According to PET-OMat-S (machine-learned potential), ordered RbLiTe0.5Se0.5 in Imma has a heat of formation of -1.12 eV/atom. At the r²SCAN level, Li2ThSnSe4 in P2/m (-3% biaxial strain in the (001) plane, other dimensions held) shows a lowest zone-center optical phonon frequency (negative if imaginary) of 41.32 cm⁻¹. At the HSE level, Ga3B2NSb4 in R3m shows a heat of formation of 0.28 eV/atom. According to DFT-LDA, Ga2SiSe in I-42d has an elastic Debye temperature θ_D of 328.0 K.